Simulation summary

crystal & case & method & remark & total energy difference, heaped or upright configuration minus flat-lying configuration [eV] \\
\hline
a 4-atom Au cluster on β-Si3N4(10-10) with 4.5 NH2 and 4.5 NH per nm² & unreacted with the surface & PBEsol & the same calculation in r2SCAN+rVV10 missed its lab check; may include a change of the surface itself & 0.23 \\